Computed values

Ba3AlF9 (Pnma), Ba self-interstitial, in the growth environment that most promotes this defect
functional: r2SCAN with HSE06 band edges
defect formation energy at the valence band maximum (q = +1): -1.66 eV

Cs6InS4 (P63mc)
functional: r2SCAN+rVV10
sulfur 3p band centre (filled states only, valence band top at zero): -3.48 eV